Computed values

| compound | symmetry | functional | result |
|---|---|---|---|
| ordered Cd0.5Zn0.5Se0.5S0.5 | P3m1, trigonal | r²SCAN shifted to the HSE06 gap | long-wavelength refractive index 2.40; high-frequency dielectric constant 5.75; refractive index at 589 nm 2.56; double refraction at long wavelengths 0.065; 589 nm birefringence 0.151; E_onset (direct absorption, α = 1/μm) 1.73 eV |
| PrOF | R-3m, rhombohedral | r²SCAN shifted to the HSE06 gap | long-wavelength refractive index 1.82; high-frequency dielectric constant 3.29; refractive index at 589 nm 1.84; double refraction at long wavelengths 0.031; 589 nm birefringence 0.033; Abbe no. 51 |
| TlBe2NpCl8 | R-3, rhombohedral | r²SCAN+rVV10 shifted to the HSE06 gap | long-wavelength refractive index 1.79; high-frequency dielectric constant 3.21; refractive index at 589 nm 1.82; double refraction at long wavelengths 0.018; 589 nm birefringence 0.021; Abbe no. 42 |
| Na2MgHf2S6 | C2/m, monoclinic | r²SCAN shifted to the HSE06 gap | long-wavelength refractive index 2.37; high-frequency dielectric constant 5.61; refractive index at 589 nm 2.53; double refraction at long wavelengths 0.204; 589 nm birefringence 0.276; Abbe no. 11 |
| FrLiCdPo2 | I-4m2, tetragonal | r²SCAN+rVV10 shifted to the HSE06 gap | long-wavelength refractive index 2.63; high-frequency dielectric constant 6.94; refractive index at 589 nm 2.93; double refraction at long wavelengths 0.004; 589 nm birefringence 0.077; E_onset (direct absorption, α = 1/μm) 1.38 eV |
| ordered Rb0.5Na0.5ZnBr3 | C2/c, monoclinic | r²SCAN+rVV10 shifted to the HSE06 gap | long-wavelength refractive index 1.70; high-frequency dielectric constant 2.87; refractive index at 589 nm 1.73; double refraction at long wavelengths 0.037; 589 nm birefringence 0.040; Abbe no. 31 |
| Ac2NSBr | C2/m | r²SCAN+rVV10 shifted to the HSE06 gap | long-wavelength refractive index 2.25; high-frequency dielectric constant 5.08; refractive index at 589 nm 2.36; double refraction at long wavelengths 0.094; 589 nm birefringence 0.133; E_onset (direct absorption, α = 1/μm) 2.99 eV |
| paraelectric thiourea (CH4N2S) | - | r²SCAN+rVV10 shifted to the HSE06 gap | long-wavelength refractive index 1.81; high-frequency dielectric constant 3.28; refractive index at 589 nm 1.86; double refraction at long wavelengths 0.220; 589 nm birefringence 0.248; Abbe no. 24 |
| NaGa(SeO4)2 | C2/m, monoclinic | r²SCAN shifted to the HSE06 gap | long-wavelength refractive index 1.72; high-frequency dielectric constant 2.97; refractive index at 589 nm 1.75; double refraction at long wavelengths 0.043; 589 nm birefringence 0.044; Abbe no. 48 |
| C8H8K2O8Zn | C2/c | r²SCAN+rVV10 shifted to the HSE06 gap | long-wavelength refractive index 1.57; high-frequency dielectric constant 2.46; refractive index at 589 nm 1.58; double refraction at long wavelengths 0.030; 589 nm birefringence 0.032; Abbe no. 61 |
| CaTaF7 (calcium heptafluorotantalate) | P2_1/m, monoclinic | r²SCAN shifted to the HSE06 gap | long-wavelength refractive index 1.57; high-frequency dielectric constant 2.46; refractive index at 589 nm 1.58; double refraction at long wavelengths 0.012; 589 nm birefringence 0.012; Abbe no. 78 |
| Li2MnBr5 | Cm | r²SCAN+U+rVV10 shifted to the HSE06 gap | long-wavelength refractive index 2.07; high-frequency dielectric constant 4.30; refractive index at 589 nm 2.56; double refraction at long wavelengths 0.389; 589 nm birefringence 1.192; E_onset (direct absorption, α = 1/μm) 1.77 eV |
| AgSbSe | Pnma | r²SCAN+rVV10 shifted to the HSE06 gap | long-wavelength refractive index 3.48; high-frequency dielectric constant 12.1; refractive index at 589 nm 3.42; double refraction at long wavelengths 0.305; 589 nm birefringence 0.222; E_onset (direct absorption, α = 1/μm) 0.77 eV |
| Ba3As14 | P21/c | r²SCAN+rVV10 shifted to the HSE06 gap | long-wavelength refractive index 3.23; high-frequency dielectric constant 10.5; refractive index at 589 nm 4.12; double refraction at long wavelengths 0.161; 589 nm birefringence 0.182; E_onset (direct absorption, α = 1/μm) 1.84 eV |
| LaBi2TaO7 | Imma, orthorhombic | r²SCAN shifted to the HSE06 gap | long-wavelength refractive index 2.34; high-frequency dielectric constant 5.48; refractive index at 589 nm 2.45; double refraction at long wavelengths 0.047; 589 nm birefringence 0.075; Abbe no. 16 |
| C16H8BrClF3NO | P-1, triclinic | r²SCAN+rVV10 shifted to the HSE06 gap | long-wavelength refractive index 1.88; high-frequency dielectric constant 3.53; refractive index at 589 nm 2.00; double refraction at long wavelengths 0.620; 589 nm birefringence 0.836; E_onset (direct absorption, α = 1/μm) 3.14 eV |